{"compound": "hexagonal cadmium telluride", "method": "r2SCAN+rVV10", "percentage lattice strain Δa/a at 1% volume dilatation": 0.35, "% change in c per 1% change in cell volume": 0.30}